Zr₄CuGaC₂ [P6̄m2, hexagonal], on the lattice of Ti4CuGaC2 / HSE12 / density of states within about 0.2 eV of the Fermi level: 0.284 states/eV per atom
CaZnGa₂Al [I4̄m2, tetragonal], -1.5% biaxial strain in the (001) plane / r²SCAN / density of states within about 0.2 eV of the Fermi level: 0.177 states/eV per atom / energy relative to the unstrained cell: 4.140 meV/atom / mean in-plane stress, positive in tension: -2.369 GPa
HfTiSe₂Te₂ [Pm, monoclinic] / BEEF-vdW / density of states within about 0.2 eV of the Fermi level: 0.325 states/eV per atom
Cu₂HgPbS₄ [I4̄2m, tetragonal], +2% biaxial strain in the (001) plane, other dimensions held / GGA-PBEsol / density of states within about 0.2 eV of the Fermi level: 0.337 states/eV per atom / energy relative to the unstrained cell: 7.533 meV/atom / mean in-plane stress, positive in tension: 2.631 GPa
BaPtAl₃ [I4mm, tetragonal] / optPBE-vdW / density of states within about 0.2 eV of the Fermi level: 0.521 states/eV per atom
Ba2MnZn2Sb2O2 [I4/mmm] / GGA-PBEsol / density of states within about 0.2 eV of the Fermi level: 0.121 states/eV per atom / spin polarisation near the Fermi level: -30.20 % / shear modulus (Hill average): 32.37 GPa / Young's modulus (Hill average): 82.59 GPa / elastic constant C11: 116.0 GPa / elastic constant C12: 69.16 GPa
Ti₅Ir [P4/mmm, tetragonal] / GGA-PBEsol / density of states within about 0.2 eV of the Fermi level: 1.245 states/eV per atom / shear modulus (Hill average): 61.62 GPa / Young's modulus (Hill average): 161.5 GPa / elastic constant C11: 237.7 GPa / elastic constant C12: 96.08 GPa / elastic constant C13: 117.4 GPa
GeTi₂SiSb₂ [P4̄m2, tetragonal] / r²SCAN+D3(BJ) / density of states within about 0.2 eV of the Fermi level: 0.420 states/eV per atom